When Ir(cyclo[C(CH2CH2)CHCHCHCH])(cod) adsorbed on Ir(100) (cod: 1,5-cyclooctadiene) is calculated with rev-vdW-DF2 (remark: this method missed its lab check; an adsorbate's ring lies on the surface, and has nearly left its metal), the formation energy with Ir(s), CH<sub>4</sub>(g) and H<sub>2</sub>(g) as reference states is 10.86 eV.

We ran RPBE//rev-vdW-DF2 on CH2CH2OH adsorbed on Mo(110) precovered with 1.1 PhMe per nm² (periodic surface cell of 1.75 square nanometres) (remark: the same calculation in rev-vdW-DF2 missed its lab check on clean surfaces) and found that its E<sub>f</sub> [CH<sub>4</sub>(g)/H<sub>2</sub>O(g)/H<sub>2</sub>(g) reference] is 2.26 eV.

When Ti(cyclo[CCHCHCHCH])Cp adsorbed on Si/Ti-terminated Ti5Si3(0001) is calculated with optB88-vdW//rev-vdW-DF2 (remark: the same calculation in rev-vdW-DF2 missed its lab check; the program warned about an electronic state; an adsorbate's ring lies on the surface, and has nearly left its metal), the formation energy with Ti(s), CH<sub>4</sub>(g) and H<sub>2</sub>(g) as reference states is 7.41 eV.

We ran HSE06 on an Al vacancy near the heterointerface of Al<sub>0.25</sub>Ga<sub>0.75</sub>N grown pseudomorphically on GaN(0001) (4.2 Å into the Al0.25Ga0.75N from interface 1, the Ga face, (0001), of GaN against Al0.25Ga0.75N, at a site bonded to 4 N, Fermi level at the VBM of GaN, against fcc Al) (remark: one site in one model; a hybrid's energy for a metal is a doubtful reference; not checked against measurements) and found that its formation energy for a defect charge of 0 is 9.71 eV, its formation energy for a defect charge of -1 is 11.15 eV, its formation energy for a defect charge of -2 is 12.97 eV and its formation energy for a defect charge of -3 is 15.09 eV.

When interstitial hydrogen near the interface between amorphous Al<sub>2</sub>O<sub>3</sub> and monolayer MoS<sub>2</sub> (0.1 Å into the monolayer MoS2 from interface 2, bonded to 1 O at charge +1, bonded to 1 Al at charge -1, Fermi level at the VBM of monolayer MoS2, against H2 molecules) is calculated with HSE06+D3(BJ) (remark: one site in one model; includes a wider rearrangement of the stack; not converged with the cell's size; not checked against measurements), the formation energy for a defect charge of 0 is 0.46 eV.

When N on O's site near the interface of SiO2 on the polar faces of GaN (2.3 Å into the amorphous SiO2 from interface 1, the Ga face, (0001), of GaN against SiO2, at a site bonded to 2 Si, Fermi level at the VBM of GaN, against N2 molecules and O2 molecules) is calculated with r²SCAN (remark: one site in one model; not checked against measurements), the formation energy for a defect charge of +1 is 5.38 eV, the formation energy for a defect charge of 0 is 5.17 eV and the formation energy for a defect charge of -1 is 6.50 eV.

We ran HISS on Cl on O's site in amorphous In-Ga oxide (In:Ga = 1:5) (at an O site originally bonded to Ga at 1.83 Å, Ga at 1.95 Å, Ga at 1.95 Å, Fermi level at the conduction band minimum, against ½Cl2 and ½O2) (remark: a learned potential made the glass; not checked against measurements; one site in one model; includes a lasting rearrangement of the glass) and found that its energy of formation for charge state +1 is 2.33 eV.

When Cl at an interstitial site in low-density amorphous InGaZnO<sub>4</sub>, ρ = 4.75 g cm⁻³ (site where it sits as a chloride ion in charge state -1, Cl bonded to Zn at 2.42 Å and In at 2.66 Å, E<sub>F</sub> at the CBM, relative to ½Cl<sub>2</sub>) is calculated with HSE06 (remark: a learned potential made the glass; not checked against measurements; one site in one model; includes a lasting rearrangement of the glass), the energy of formation for charge state -1 is -1.74 eV.

We ran HSE06 on O interstitial near the interfaces of HfO<sub>2</sub> on SiO<sub>2</sub> on Si(110) (1.6 Å into the amorphous HfO2 from interface 3, the second interface of SiO2 with HfO2, bonded to 2 Hf + 1 O at charge 0, bonded to 3 Hf at charge -2, Fermi level at the VBM of Si, against O2 molecules) (remark: one site in one model; not checked against measurements) and found that its formation energy for a defect charge of 0 is 1.21 eV.

We ran r²SCAN on a near-interface V_Si under pseudomorphic Ge on the (001) face of Si (2.1 Å into the Si from interface 1, at a site bonded to 4 Si, Fermi level at the VBM of Ge, against Si) (remark: one site in one model; a nearby site is lower; a lower state of another sort isn't counted; not checked against measurements) and found that its formation energy for a defect charge of 0 is 3.76 eV.

When a-In<sub>2</sub>O<sub>3</sub> with interstitial O (at a site where it sits at charge 0 as a peroxide ion, one O bonded to In at 2.17, 2.46 and 2.46 Å, the other O to In at 2.12 and 2.22 Å, E<sub>F</sub> at the CBM, referenced to ½O<sub>2</sub>) is calculated with HSE06 (relaxed in HSE06) (remark: a learned potential made the glass; not checked against measurements, and a related check on crystals missed; one site in one model; may include the glass's own relaxation), the energy of formation for charge state -1 is 0.41 eV and the energy of formation for charge state -2 is -0.60 eV.

When amorphous In-Zn-O (In:Zn = 1:2) containing one interstitial O<sub>2</sub> molecule (at a site beside a void where it rests at charge 0 as a triplet O2 molecule, with O bonded to Zn at 2.44 Å, and O bonded to Zn at 2.21 Å, Zn at 2.38 Å, Fermi level at the conduction band minimum, against O2 gas) is calculated with HSE06 (relaxed in HSE06) (remark: a learned potential made the glass; not checked against measurements, and a related check on crystals missed; without dispersion; one site in one model), the energy of formation for charge state -1 is 0.48 eV and the energy of formation for charge state -2 is 0.48 eV.